Calculated properties

- tetragonal Cs$_2$SrCaF$_6$ (P4/mmm, No. 123): r2SCAN meta-GGA conduction-band effective mass 0.47 m_0
- monoclinic C$_{15}$H$_{13}$Cl$_2$N$_5$Zn (C2/c, No. 15): r2SCAN+rVV10 b-axis electron effective mass 4.5 m_0, electron effective mass along an axis tilted 11 degrees from [101] 6.8 m_0, electron effective mass along an axis tilted 20 degrees from [10$\bar{1}$] 24 m_0
- LaCuSnTeSe2 (Cmcm): r2SCAN+rVV10 number of electrons in occupied 4p states per Se atom 4.6, selenium 4p band centre (filled states only, valence band top at zero) -2.69 eV
- tetragonal PtAg$_2$Zn$_5$ (I4/mmm, No. 139): r2SCAN meta-GGA zz component of the Ag electric-field-gradient tensor in its principal axis system 3.91 ×10²¹ V/m², quadrupole asymmetry parameter for silver 0.00
- monoclinic yttrium digermanate (C2/m, No. 12): r2SCAN meta-GGA DOS effective mass m$_d$* of the conduction band 0.46 m_0, effective density of states for electrons at T = 300 K 7.8e+18 cm⁻³, energy distance from the lowest conduction band to the next 1.61 eV, hole mass 3.9 m_0, density-of-states mass m$_d$* for holes 6.4 m_0, valence band effective density of states N$_v$ at 300 K 4.1e+20 cm⁻³
- monoclinic AlSn$_4$ (P2/c, No. 13): r2SCAN meta-GGA absorptive part of the interband relative permittivity at 3 eV 11, absorptive part of the interband relative permittivity at 5 eV 2.6
- tetragonal Zr$_2$Pd$_3$Zn (P4mm, No. 99): r2SCAN meta-GGA unscreened plasma frequency 3.53 eV, rms electron group velocity at E$_F$ 4.05 ×10⁵ m/s, resistivity–mean free path product (ρλ) 17.9 ×10⁻¹⁶ Ω m², lowest plasma frequency ω$_p$ 2.87 eV, maximum plasma energy ħω_p 3.82 eV, product of bulk resistivity and mean free path (ρ$_{0λ}$) along the optimal axis 15.6 ×10⁻¹⁶ Ω m²
- Heusler Ru$_2$NbGa (Fm$\bar{3}$m, No. 225): r2SCAN meta-GGA onset of interband transitions 0.38 eV, opaque-surface solar absorptance α$_{sol}$ 46 %, fraction of daylight transmitted by a 10-nm-thick film 13 %, mean imaginary dielectric constant ε₂ due to interband transitions at wavelengths of 800 to 2500 nm 11